Simulation summary

## dolomite-type SrB2SnO6, Bi substitutional on Sn, 1 in every 4 substituted
DFT-r2SCAN results
energy of substitution: 3.2 eV

## TiMo3Al2C2 (space group P3m1), B substituting for C (next to 3 Mo and 3 Ti), 1 in 8
PET-OMat-S (machine-learned potential) results
energy of substitution: 0.6 eV

## GaScIn2O6 (space group R3, rhombohedral), Sn substitutional on In (site 2 of 2), 1 in every 8 substituted
DFT-PBEsol results
energy of substitution: 1.0 eV

## 1T-titanium disulphide, vanadium substitutional on Ti, doped at 1 in 9, biaxially strained by +1% in the (0001) plane
DFT (LDA) results
remark: doubtful: it includes the strain energy of another functional's geometry
energy of substitution: 1.7 eV

## Ni2CoRuSi8 (space group P4/mmm, tetragonal), Al substitutional on Ni, 1 in every 4 substituted
PET-OMat-S (machine-learned potential) results
energy of substitution: 2.0 eV

## AlTi2C MAX phase (space group P6_3/mmc, hexagonal), P substitutional on C, 1 in every 8 substituted
AM05 results
remark: doubtful: it includes the strain energy of another functional's geometry
energy of substitution: 1.1 eV

## Al3As2Sb (space group I-4m2, tetragonal), Ge substitutional on Sb, 1 in every 5 substituted
DFT-PBEsol results
remark: doubtful: it includes the strain energy of another functional's geometry
energy of substitution: 0.8 eV

## MoNbS2Se2 (space group P-6m2, hexagonal), Cr substitutional on Mo, 1 in every 4 substituted
r2SCAN+rVV10 results
remark: doubtful: the cells may differ in a second way, such as a distortion that only some of them made, so their differences needn't come from the stated change
energy of substitution: 1.1 eV

## Zn2SrAs2 (space group P-3m1, trigonal), Te substitutional on As, 1 in every 12 substituted
DFT-PBE results
remark: doubtful
energy of substitution: 0.2 eV

## ordered In0.5Al0.5As0.25Sb0.75 (space group Pm, monoclinic), Te substitutional on As (site 1 of 2), 1 in every 4 substituted
DFT-PBEsol results
remark: doubtful: it includes the strain energy of another functional's geometry
energy of substitution: 0.4 eV

## ordered In0.25Ga0.5Al0.25As (space group R3m, rhombohedral), Ru substitutional on Ga (site 1 of 4), 1 in every 12 substituted
r2SCAN+D3(BJ) results
remark: doubtful: it includes the strain energy of another functional's geometry
energy of substitution: 2.3 eV

## AlGa5N3P3 (space group P3m1, trigonal), C substitutional on N (next to 3 Al and 1 Ga), 1 in every 9 substituted
MACE-MPA-0 (machine-learned potential) results
energy of substitution: 2.1 eV